HfZrTi2Te6 [Pm]
functional: r²SCAN
mean Zr–neighbor distance (6 nearest neighbors): 2.933 angstrom
mean Hf–neighbor distance (6 nearest neighbors): 2.910 angstrom

Hf2ZrC2N [Cm]
functional: r²SCAN
mean Zr–neighbor distance (6 nearest neighbors): 2.331 angstrom
mean Hf–neighbor distance (6 nearest neighbors): 2.303 angstrom